Computed values

At the PET-MAD-S 1.6 (machine-learned potential) level, FrPbCO3F [P-6m2] shows an elastic constant C11 of 52.96 GPa, an elastic constant C12 of 57.49 GPa, an elastic constant C13 of 29.40 GPa, an elastic constant C33 of 73.23 GPa and an elastic constant C44 of 15.61 GPa.
At the SevenNet-0 (machine-learned potential) level, Hf5Mn4Fe [P4/mmm] shows an elastic constant C11 of 240.4 GPa, an elastic constant C12 of 133.4 GPa, an elastic constant C13 of 129.7 GPa, an elastic constant C33 of 227.8 GPa and an elastic constant C44 of -13.75 GPa.
According to MACE-MPA-0+D3(BJ) (machine-learned potential), NaAlSe2 [I-42d] has an elastic constant C11 of 80.08 GPa, an elastic constant C12 of 30.20 GPa, an elastic constant C13 of 27.61 GPa, an elastic constant C33 of 26.72 GPa, an elastic constant C44 of 18.27 GPa and a highest zone-centre vibration of the computed cell of 376.5 cm⁻¹.
According to EAM (force field), FeCu2Al4 [I4/mmm] has an elastic constant C11 of 129.1 GPa, an elastic constant C12 of 62.66 GPa, an elastic constant C13 of 87.95 GPa, an elastic constant C33 of 96.58 GPa and an elastic constant C44 of -17.70 GPa.